dolomite-type SrB2SnO6, In substituting for Sn (In_Sn), 1 in 4 | r2SCAN meta-GGA | unit-cell edge length a: 4.964 Å | c-axis lattice parameter: 16.96 Å | average distance from the dopant site to its 6 nearest neighbors: 2.144 Å | per-atom volume change ΔV/V0: 1.159 %